Calculated properties

Crystal & System & Method & Remark & Result \\
\hline
single Li adatom on free-standing pristine monolayer 1H-MoS$_{2}$ under 2% biaxial tensile strain & at the relaxed adatom position & r²SCAN+rVV10 & this method missed its lab check & distance from the sheet's mid-plane 3.00 Å \\
one Al atom on free-standing graphene with a six-atom hole (one ring) whose 6 rim atoms are replaced by O & where it lands & r²SCAN+rVV10 & this method missed its lab check & distance from the sheet's mid-plane 0.02 Å \\
one Cl atom on free-standing graphene with a six-atom hole (one ring) whose 6 rim atoms each carry one H & at the maximum of the minimum-energy path through the sheet & r²SCAN+rVV10 & - & distance from the sheet's mid-plane 0.00 Å; Bader charge of Cl -0.66 e; magnetic moment in the PAW sphere of Cl 0.00 μB; shortest distance from the guest Cl to the sheet's H 1.99 Å; largest displacement of an atom of the sheet 1.03 Å; deformation energy of the sheet 0.52 eV \\
Ca adatom on free-standing 1H-WS$_{2}$ monolayer with a W monovacancy & at the preferred binding site & r²SCAN+rVV10 & - & distance from the sheet's mid-plane 0.01 Å; Bader charge of Ca 1.34 e; Hirshfeld moment of Ca 0.10 μB; net spin moment 2 μB; shortest Ca-S distance 2.62 Å; shortest Ca-W distance 3.29 Å \\